First-principles data

At the PET-OMat-S (machine-learned potential) level, a (1 0 0)-oriented BiSc6Se3 surface (space group #11) (10.0 Å film) shows a surface energy per unit area of 0.69 J m-2.

At the r2SCAN level, CuSc5Se8 (space group #216) shows a directionally averaged hole effective mass (harmonic mean) of 0.858 m_0.

At the AM05 level, a (1 1 0)-oriented Ni3WZn2 surface (space group #123) (11.3 Å film) shows an electron work function of 4.22 eV.

According to MS1, a neutral La vacancy in SrLaPt2P2 (space group P-3m1) (24-atom cell) has a DOS within ~0.4 eV of EF of 0.575 states/eV per atom.

According to r2SCAN+rVV10, a (1 0 0)-oriented Cd4HgS4Te surface (space group #44) (8.5 Å film) (remark: doubtful: it includes the strain energy of another functional's geometry) has a surface energy per unit area of 0.45 J m-2.

At the PET-OMat-S (machine-learned potential) level, IrCo3Ni (space group Cm) shows a volume of 11.9 Å³/atom.

At the PET-OMat-S (machine-learned potential) level, La4SiAs2Se (space group P2/m) shows a formation energy from the elements of -1.46 eV atom⁻¹.

At the r2SCAN+D3(BJ) level, a substitutional bromine impurity at the tellurium site (Br_Te) (site 3 of 6) in MoSTe3W (space group #6) (1 in 12) shows a DOS within ~0.4 eV of EF of 0.302 states/eV per atom.

At the r2SCAN level, LaPd (space group P21/m) shows a unit-cell edge length a of 3.978 Å, a cell parameter along the b axis of 4.643 Å, a lattice parameter c of 5.897 Å, a ρ of 7.948 g/cc, a mean nearest-neighbor separation of 3.058 Å and an average bond length from Pd to its 9 closest atoms of 3.099 Å.

According to SCAN, a (1 0 0)-oriented Al2AsCuSe2 surface (space group #119) (9.9 Å film) has an electron work function of 4.58 eV.

At the LDA level, a (1 0 0)-oriented AgAu2Mn surface (space group #119) (6.0 Å film) (remark: doubtful) shows an electron spin polarization in an energy window around EF of -34.69 %.

According to WC, the (110) surface of Hf3Mn2Ag (space group P4/mmm) (6.6 Å film) has a magnetic moment per atom of 0.43 μB per atom.

At the MACE-MPA-0 (machine-learned potential) level, a substitutional phosphorus impurity at the oxygen site (P_O) (5-fold site) in orthorhombic O3TiY (1 in 24) shows an energy of substitution of 5.75 eV.

According to PBEsol, MgPd2Y (space group #123) has a single-crystal elastic constant C13 of 85.86 GPa, a single-crystal elastic constant C33 of 145.3 GPa, a single-crystal elastic constant C44 of 40.04 GPa, a Hill-averaged Poisson ratio of 0.350, a longitudinal wave velocity of the polycrystalline aggregate of 4.414 km s⁻¹ and a speed of sound (shear waves, polycrystal) of 2.119 km s⁻¹.

At the r2SCAN level, AlS2Sn (space group #166) shows a DOS within ~0.2 eV of EF of 0.162 states/eV per atom and a Fermi velocity averaged over the Fermi surface of 9.431 10⁵ m/s.

According to r2SCAN, a substitutional zirconium impurity at the aluminum site (Zr_Al) in tau-manganese aluminum (1 in 16) has a DOS within ~0.4 eV of EF of 0.531 states/eV per atom, an electron spin polarization in an energy window around EF of -36.97 %, a M_tot per cell of 41.52 μB and a highest spin moment of any atom of 2.833 μB.